Simulation summary

1. N on O's site in amorphous Ga-Zn oxide (Ga:Zn = 1:5), at an O site originally bonded to Ga at 1.84 Å, Zn at 1.96 Å, Zn at 2.06 Å, Zn at 2.15 Å, Fermi level at the conduction band minimum, against ½N2 and ½O2: HISS (remark: a learned potential made the glass; not checked against measurements, and a related check on crystals missed; a single hole may be bound too weakly; one site in one model) formation energy (charge 0) 4.80 eV
2. AlN(10-10), with one F on each top Al and one H on each top N, after replacing 1.1 N per nm² by 3 F each, reaction N(surface) + 3/2 F2(g) → 3 F(surface) + 1/2 N2(g), 0.93 nm² surface cell: r²SCAN+rVV10 (remark: not checked against measurements; a rebuilt layer, which a real surface needn't reach) mean reaction energy (from zero up to this coverage) -9.77 eV
3. 4H-silicon carbide [#186], substitutional Y on the C site (Y$_\text{C}$), 4H, C k site, +3 charge state, off-center Y, resembling a vacancy–interstitial pair: r2SCAN meta-GGA on-site force constant of Y (softest direction) 11.0 eV/Å², on-site force constant of Y (intermediate direction) 17.6 eV/Å², on-site force constant of Y (stiffest direction) 38.6 eV/Å²
4. the aqueous reaction H2O + SiCl(OSiH3)3 → HCl + Si(OH)(OSiH3)3, undissociated molecules at 1 mol/L in pure water, no explicit solvent: DLPNO-CCSD(T)/CBS//B3LYP-D4 plus ωB97M-V/SMD solvation (remark: checked against only a few measurements) Gibbs energy of reaction at 25 °C -8.7 kJ/mol
5. low-density non-crystalline InGaZnO$_4$ (mass density 5.24 g/cm³), Zn atom (bonded to 4 O; 2.96 Å from the defect) at interstitial H (charge -1; as H on metal; nearest metals Ga at 1.5 Å, Ga at 2.8 Å, Zn at 3.0 Å, Ga at 3.1 Å and Zn at 3.7 Å): r2SCAN meta-GGA (remark: not checked against measurements; a learned potential made the glass; usually not the lowest form at this charge; without the cell's charged background, about 0.2 eV higher per unit of positive charge; with the core hole its sign may differ) initial-state Zn 1s binding-energy shift (relative to its element's mean in the defect-free film) -0.03 eV, initial-state Zn 1s binding-energy shift (relative to the same atom without the defect) 0.18 eV
6. isolated neutral Ar–Sn diatomic system, lowest potential curve found, separated-atom asymptote set to zero: scalar-relativistic r²SCAN (remark: not checked against measurements) interaction energy (0.25 Å apart) 9395.1 eV, interaction energy (0.3 Å apart) 6273.5 eV, interaction energy (0.35 Å apart) 4249.2 eV, interaction energy (0.4 Å apart) 2984.0 eV, interaction energy (0.45 Å apart) 2167.7 eV, interaction energy (0.5 Å apart) 1619.8 eV
7. reaction Mo(CH3C(O)CC(CH3)O)(acac)2* → Mo(acac)2* + CH3C(O)CC(CH3)O* on Mo(110), acac: acetylacetonate: rev-vdW-DF2 (remark: this method puts whole depositions too far uphill) reaction energy (each species adsorbed separately) -1.32 eV
8. cleavage of the GeCl$_2$–C$_2$H$_4$ bond in gas-phase GeCl$_2$(C$_2$H$_4$): ωB97M-V//ωB97X-D3(BJ) (remark: not checked against measurements) bond dissociation energy at 0 K 0.25 eV
9. OH-terminated amorphous Al$_2$O$_3$ (restructured, HF uptake of 7.2 molecules nm⁻²), 1.11 nm² surface cell: r²SCAN+rVV10 (remark: a rebuilt layer, which a real surface needn't reach; from a provisional projection; one patch of a glass that a learned potential made) mean ICOHP of the intact back bonds to O before the modification (surface Al bonded to 1 F of the added atoms) -5.75 eV, mean ICOHP of the intact back bonds to O after the modification (surface Al bonded to 1 F of the added atoms) -5.90 eV
10. SiCl$_4$ on H-terminated Si(110), all top-layer Si dangling bonds capped by H, 0.80 intact molecules per nm²: ωB97M-V//r²SCAN+rVV10 (remark: not checked against measurements) adsorption energy (negative if bound) -0.37 eV
11. an isolated pair of neutral Se and Tl atoms, lowest electronic state found: scalar-relativistic r²SCAN highest occupied orbital energy (1.4 Å apart) -4.24 eV, highest occupied orbital energy (1.5 Å apart) -4.58 eV, highest occupied orbital energy (1.6 Å apart) -4.90 eV, highest occupied orbital energy (1.8 Å apart) -5.48 eV, highest occupied orbital energy (2 Å apart) -5.95 eV, highest occupied orbital energy (2.2 Å apart) -6.00 eV
12. non-polar orthorhombic (Pbcn) HfO2 with Ca on 3.12% of the cation sites, compensating vacancies on 1.56% of the O sites and uncompensated vacancies on 1.56% of the O sites, stress-free, one quasi-random Hf31CaO62 cell: GGA-PBEsol (remark: not checked against measurements) energy relative to the polar Pca21 phase 87.8 meV per formula unit